We ran SG4 on Al₂Pt₂Lu [P4/nmm] (-2% uniaxial deformation along [110]) and found that its theoretical bandgap energy is 0.00 eV.
When Rb3NbO4 [I-42m] (+1.5% biaxial strain in the (100) plane) is calculated with DD-r2SCANH, the theoretical bandgap energy is 6.71 eV.
We ran HISS on Zn₈Au₃ [C2/m] and found that its theoretical bandgap energy is 0.00 eV.
When V₆ON₅ [I4/mmm] (constrained to the Nb₆ON₅ lattice) is calculated with rMS-RPBEl, the theoretical bandgap energy is 0.00 eV.